Crystal	Space group	Case	Functional	Remark	Conduction band minimum below the vacuum level [eV]	measured
beta-N₄Si₃	P6₃/m, #176	(0001) slab, 7.2-Å-thick slab	HSE06@PBE	-	3.32	N4Si3 (amorphous): electron affinity 2.1 eV
wurtzite MgTe	-	(101̄0) slab, 16.0-Å-thick slab	LDA	-	3.93	-
2H-Ge	-	(112̄0) slab, film thickness: 6.0 Å, termination: H	r²SCAN	-	2.84	-
TaSiC2	R3m	(11-20) surface, 6.4 Å film	PBEsol	-	4.16	-
ordered AlP₀.₅As₀.₅	R3m, #160	(112̄0) slab, 7.9-Å-thick slab	PBEsol	-	4.41	-
HfPt₂SSe₅	Cm, #8	2D sheet, 2-layer	HSE06@PBE	doubtful: the cells may differ in a second way, such as a distortion that only some of them made, so their differences needn't come from the stated change	4.58	-
O₃Y₂	R3̄c, #167	(0001) slab, 10.1-Å-thick slab	HSE06@PBE	-	0.99	O3Y2 (Ia-3): electron affinity 1.84 eV
beta-N₄Sn₃	P6₃/m, #176	(0001) slab, 6.9-Å-thick slab	PBE	-	5.55	-
ordered Sc₀.₅Al₀.₂₅In₀.₂₅N	Cm, #8	(0 1 0) slab, 7.8-Å-thick slab	PBEsol	-	3.55	-
Hf₂S₆Ti	C2/m, #12	2D sheet, 2-layer	HSE03	-	5.42	-
ordered Ga₀.₅Al₀.₅P	R3m, #160	(112̄0) slab, 7.7-Å-thick slab	HSE06@PBE	-	4.02	-
Al₂As₃Ga	Imm2, #44	(1 0 0) slab, 4.1-Å-thick slab	PBE	-	3.67	-
ordered Ge₀.₈Si₀.₂	C2/m, #12	(1 0 0) slab, film thickness: 11.4 Å, termination: H	HSEsol	doubtful: the cell's symmetry or starting geometry may have kept it from a lower structure	3.39	-
ordered Hg₀.₅Zn₀.₅Se₀.₅Te₀.₅	P3m1, #156	(112̄0) slab, 8.6-Å-thick slab	vdW-DF-cx	-	4.46	-
Ge₂N₂O	Cmc2₁, #36	(0 1 0) slab, 8.7-Å-thick slab	LDA	-	5.08	-
SSr	-	(001) slab, ≈12 Å thick, Sr → Pb substitution at the outermost Sr sites	PBEsol	-	3.32	-